DFT results

formula	system	theory	shortest bond from adsorbate In to surface Ir [Å]	shortest bond from adsorbate C to surface Ir [Å]
InMe3 adsorbed on bare Ir(111)	coverage 0.98 per nm², reacted: split into InCH3 (on Ir) and 2 × CH3 (on Ir), 2 In-C bonds opened	r²SCAN+rVV10	2.67	2.11